{"formula": "clean TiN(100) vs. a-SiO2 with 4.1 OH/nm²", "case": "initial uptake of MoCl5 after the inhibitor 1-hexyne (100 Pa; a layer with a one-molecule gap in each cell wherever it stays), precursor at 10 Pa", "xc": "transition-state theory on r2SCAN+rVV10 (no better than guessing on published processes)", "remark": "this method missed its lab check on sticking probabilities; first steps on ideal surfaces, not a film's selectivity; one patch of a glass that a learned potential made; the slab has a lower form; this approach missed its lab check on selectivity; uptake on SiO2 may be too low; uptake on TiN(100) is rough", "decades of uptake selectivity, TiN(100) over SiO2, at 250 °C": 1.0, "decades of uptake selectivity, TiN(100) over SiO2, at 400 °C": 1.8, "decades of uptake selectivity, TiN(100) over SiO2, at 550 °C": 2.2}